Simulation summary

With HSE06, we obtain for KHSe (P21/m) (remark: doubtful: it relaxed to a cell whose proportions differ from the given one's by over 8%) a transverse speed of sound in a polycrystal of 1.465 km/s and an elastic Debye temperature of 163.7 K.

Calculations on ZrHf2N (No. 65) with HSE12s yield a transverse speed of sound in a polycrystal of 2.790 km/s and an elastic Debye temperature of 354.1 K.

With rev-vdW-DF2, we obtain for SrAg2Te2 (I4/mmm) a transverse speed of sound in a polycrystal of 1.419 km/s and an elastic Debye temperature of 156.9 K.

Calculations on CaBa3Te2Se2 (No. 44) with PET-MAD-S 1.6 (machine-learned potential) yield a transverse speed of sound in a polycrystal of 2.141 km/s and an elastic Debye temperature of 211.9 K.

With HSE06, we obtain for MoP2 (molybdenum diphosphide) (No. 36) a transverse speed of sound in a polycrystal of 4.940 km/s and an elastic Debye temperature of 667.3 K.

Calculations on AlZr6Mg (No. 38) with PET-OMAD-S (machine-learned potential) yield a transverse speed of sound in a polycrystal of 2.504 km/s and an elastic Debye temperature of 302.4 K.

Calculations on Ir2CoAl4 (P4/mmm) (on the lattice of Cu2CoAl4) with PBEsol yield a transverse speed of sound in a polycrystal of 2.846 km/s and an elastic Debye temperature of 399.4 K.

Calculations on Ir2Ti (No. 62) with HSE06 yield a transverse speed of sound in a polycrystal of 3.056 km/s and an elastic Debye temperature of 416.9 K.

With MACE-MPA-0 (machine-learned potential), we obtain for Ir3CoLa2B4C2 (No. 134) a transverse speed of sound in a polycrystal of 2.533 km/s and an elastic Debye temperature of 361.4 K.